Computed values

compound; system; method; remark; initial-state Ga 1s binding-energy shift (relative to its element's mean in the defect-free film) [eV]; initial-state Ga 1s binding-energy shift (relative to the same atom without the defect) [eV]
amorphous multicomponent oxide with In, Ga and Zn cations in a mole ratio of 1:2:1; "Ga atom (bonded to 4 O; 2.73 Å from the defect) at interstitial H (charge +1; as a hydroxyl; nearest metals Ga at 2.4 Å, Zn at 2.6 Å, Ga at 2.7 Å, Ga at 3.3 Å and In at 3.4 Å)"; DFT (r2SCAN); "not checked against measurements; a learned potential made the glass; without the cell's charged background, about 0.2 eV higher per unit of positive charge; with the core hole its sign may differ"; 0.09; 0.17
amorphous multicomponent oxide with In, Ga and Zn cations in a mole ratio of 1:4:1; "Ga atom (bonded to 4 O; 3.24 Å from the defect) at interstitial H (charge -1; as H on metal; nearest metals Ga at 1.6 Å, Zn at 1.8 Å, Ga at 2.8 Å, Ga at 2.9 Å and In at 3.1 Å)"; DFT (r2SCAN); "not checked against measurements; a learned potential made the glass; usually not the lowest form at this charge; includes a lasting rearrangement of the glass; without the cell's charged background, about 0.2 eV higher per unit of positive charge; with the core hole its sign may differ"; 0.06; -0.06
non-crystalline Ga-Zn oxide of metal composition Ga:Zn = 1:2; "Ga atom (bonded to 4 O; 2.44 Å from the defect) at interstitial H (charge +1; as a hydroxyl; nearest metals Ga at 2.3 Å, Zn at 2.4 Å, Ga at 2.4 Å, Ga at 2.6 Å and Zn at 2.7 Å)"; DFT (r2SCAN); "not checked against measurements; a learned potential made the glass; without the cell's charged background, about 0.2 eV higher per unit of positive charge; with the core hole its sign may differ"; -0.38; -0.03
non-crystalline Ga-Zn oxide of metal composition Ga:Zn = 5:1; "Ga atom (bonded to 4 O; 3.29 Å from the defect) at interstitial H (charge -1; as a hydroxyl; nearest metals Ga at 2.4 Å, Ga at 2.5 Å, Ga at 2.8 Å, Ga at 3.0 Å and Ga at 3.2 Å)"; DFT (r2SCAN); "not checked against measurements; a learned potential made the glass; metals trap two of the electrons; includes a lasting rearrangement of the glass; without the cell's charged background, about 0.2 eV higher per unit of positive charge; with the core hole its sign may differ"; -0.15; 0.00
amorphous In-Ga-Zn oxide (In:Ga:Zn = 3:2:1); "Ga atom (bonded to 5 O; 3.45 Å from the defect) at an O vacancy holding two H (charge +2; as one H on metal and a hydroxyl; the missing O was bonded to 3 In and 1 Ga; nearest metals In at 2.1 Å, In at 2.2 Å, Ga at 2.4 Å, In at 2.4 Å and Ga at 3.7 Å)"; DFT (r2SCAN); "not checked against measurements; a learned potential made the glass; without the cell's charged background, about 0.2 eV higher per unit of positive charge; with the core hole its sign may differ"; 0.19; 0.14
amorphous InGaZnO4; "Ga atom (bonded to 4 O; 3.74 Å from the defect) at an O vacancy with one H 2.7 Å away (charge -1; as H on metal; the missing O was bonded to 1 In and 3 Zn; the metals nearest to the vacant site are In at 1.4 Å, Zn at 2.2 Å, Zn at 2.4 Å, Zn at 3.0 Å and In at 3.2 Å)"; DFT (r2SCAN); "not checked against measurements; a learned potential made the glass; metals trap two of the electrons, and in HSE06 such forms are almost never as stable as charge +1; includes a lasting rearrangement of the glass; without the cell's charged background, about 0.2 eV higher per unit of positive charge; with the core hole its sign may differ"; -0.02; 0.18
amorphous In-Ga-Zn oxide (In:Ga:Zn = 2:3:1); "Ga atom (with a share of the trapped electrons; neighbours O at 1.86, 1.92, 2.01 and 2.35 Å; nearest metal In at 2.76 Å; 3.54 Å from the defect) at an O vacancy holding one H (charge -1; as H on metal; the missing O was bonded to 2 In, 1 Ga and 1 Zn; nearest metals In at 2.1 Å, Zn at 2.1 Å, Ga at 2.3 Å, In at 2.9 Å and Ga at 3.4 Å)"; DFT (r2SCAN); "not checked against measurements; a learned potential made the glass; it may ionize in a larger cell; metals trap two of the electrons, and in HSE06 such forms are almost never as stable as charge +1; without the cell's charged background, about 0.2 eV higher per unit of positive charge; with the core hole its sign may differ"; 0.33; 0.19
Ga₂O₃ in the amorphous state; "Ga atom (bonded to 4 O; to 6 O without the defect; 3.90 Å from the defect) at interstitial H (charge -1; as a hydroxyl; nearest metals Ga at 2.4 Å, Ga at 2.6 Å, Ga at 2.6 Å, Ga at 2.7 Å and Ga at 2.8 Å)"; DFT (r2SCAN); "not checked against measurements; a learned potential made the glass; metals trap two of the electrons; includes a lasting rearrangement of the glass; without the cell's charged background, about 0.2 eV higher per unit of positive charge; with the core hole its sign may differ"; 0.45; 0.35